compound, symmetry, case, functional, remark, result
Mo₂SSe₂Te, P3m1, at a pressure of 6 GPa, rSCAN, -, calculated energy gap 0.25 eV
HfSe₄V, Pc, -, SCAN, -, magnetic moment 0.17 μB per atom
AuMgNa₄, I422, -, GGA-PBE, doubtful, lowest Γ-point phonon frequency excluding acoustic modes (imaginary reported as negative) -154.3 cm-1
CdO₄Sn₃, -, freestanding sheet, HSE06@PBE, -, calculated energy gap 2.61 eV
Co₂H₂Th, P6/mmm, -, GGA-PBEsol, -, lowest Γ-point phonon frequency excluding acoustic modes (imaginary reported as negative) 130.3 cm-1
Al₄As₃P, P4̄3m, -, GGA-PBE, without LO-TO splitting, ω_max(Γ) 386 cm-1
C₃Mo₂W, P6̄m2, at a pressure of 9 GPa, GGA-PBEsol, without LO-TO splitting, ω_max(Γ) 751 cm-1
AlCuTa, Amm2, at a pressure of 6 GPa, GGA-PBEsol, -, electronic density of states near the Fermi level (within about 0.4 eV) 0.553 states/eV per atom